1. gaseous SbCl3(NH3)⁻, doublet, in loosely held pieces, anion of: amminetrichloroantimony: ωB97X-D3(BJ) smallest Sb–Cl separation 2.369 Å, r(Sb-N) 3.885 Å